compound, space group, system, theory, mean distance from S to 2 Hf neighbours (for the defect's S) [Å], net spin moment [μB]
HZO, Pc, "sulfur incorporated on the oxygen sublattice, polar orthorhombic phase, Hf and Zr in alternate (001) planes, charge 0, at a 3-fold site of O, C1 symmetry", r2SCAN, 2.374, 0